Simulation summary

HfTi2Ga2 (space group P4/mbm, #127), (100) face, t_film = 14.4 Å | PBEsol | density of states within about 0.2 eV of the Fermi level 1.142 states/eV per atom